Formula; Space group; Functional; Shear modulus [GPa]; Young's modulus [GPa]; Poisson ratio; Density [g/cm³]; Hydrostatic bulk modulus [GPa]; Universal anisotropy index
Y4Mg5Ag; C2/m; r2SCAN; 25.2; 64.0; 0.27; 3.76; 46.3; 2.1